Computed values

[r²SCAN] GaN, tin-nitrogen pair (Sn_{Ga}–N_{i}), charge 0, atom: Ga with 5 N at 1.94 to 2.00 Å, 2.0 Å from the defect: ground-state Bader charge of Ga = 1.70 e, change in Ga Bader charge relative to the perfect crystal = 0.09 e
[r²SCAN] beta-Ga2O3 (space group C2/m), molybdenum atom occupying a gallium lattice site (Mo_{Ga}), charge +3, on the Ga site with 4 O at 1.84 to 1.87 Å, atom: Ga with 6 O at 1.88 to 2.34 Å, 3.6 Å from the defect: ground-state Bader charge of Ga = 1.99 e, change in Ga Bader charge relative to the perfect crystal = -0.01 e
[r²SCAN on r²SCAN+rVV10 geometries] bare Mo(110), Ga atom (in C4H10Ga; bonded to 2 C, and to 4 Mo of the surface) of reacted GaEt3 (split into C4H10Ga (on Mo) and C2H5 (on Mo)), coverage 0.89 per nm² (remark: other products may be lower): ground-state Bader charge of Ga = 0.44 e, Bader charge on Ga in the core-hole state, including the charge of the hole = 0.32 e, adsorbate's uptake of Bader electrons in response to core ionisation (overstates the charge transfer) = 1.07
[r²SCAN on r²SCAN+rVV10 geometries] amorphous InGaZnO4 with 6.9 OH groups/nm², Ga atom (bonded to 3 C, and to O of the surface) of intact adsorbed GaMe3, adsorbed at a surface density of 0.86 × 10¹⁴ per cm² (remark: one small patch, and a learned potential made the glass; the surface is metastable, as it has a lower form; at best metastable, as a reacted form is lower): ground-state Bader charge of Ga = 1.36 e, Bader charge on Ga in the core-hole state, including the charge of the hole = 1.65 e, adsorbate's uptake of Bader electrons in response to core ionisation (overstates the charge transfer) = 0.14